| Crystal | Space group | Functional | Electron band mass [m0] |
|---|---|---|---|
| orthorhombic CuSrTe3Y | Pnma | r2SCAN+rVV10 | 0.54 |
| orthorhombic Co2MnO6 | Cmce | r2SCAN+U+rVV10 | 2.50 |
| monoclinic I6InK3Rb2 | C2/m | r2SCAN+rVV10 | 0.76 |
| trigonal CuIrO6Te | P-31c | DFT-HSE06 | 0.65 |
| monoclinic Ca3Na2PaSe6 | C2/m | r2SCAN+rVV10 | 4.40 |
| Ag2HfF6 | C2/c | DFT-r2SCAN | 0.56 |
| Li2TlBr3 | P-4m2 | r2SCAN+rVV10 | 0.41 |
| CuMgTi(PO4)3 | R3c | DFT-r2SCAN | 13.00 |
| C9H17NO2 | P-1 | r2SCAN+rVV10 | 3.80 |
| monoclinic ClI3U | C2/m | r2SCAN+rVV10 | 2.80 |
| cubic RuTeTi | F-43m | DFT-r2SCAN | 0.70 |
| monoclinic KPbS2Tl | C2/m | r2SCAN+rVV10 | 2.20 |
| orthorhombic ClF8Nb | Pcca | r2SCAN+rVV10 | 7.50 |
| monoclinic Br5FRb6 | C2/m | r2SCAN+rVV10 | 0.40 |
| monoclinic Ba3O7U2 | C2 | r2SCAN+U | 1.10 |
| orthorhombic gadolinium tungstate | Pbcn | DFT-r2SCAN | 2.50 |